DFT (r2SCAN) predicts that Co₄La₁₁Ge₆ (No. 12) has a magnetisation of 0.041 T and a spin polarisation at Fermi level of 21 %.

DFT (r2SCAN) predicts that Rh₂Ta₄N (No. 227) has a magnetisation of 0.18 T and a spin polarisation at Fermi level of 3 %.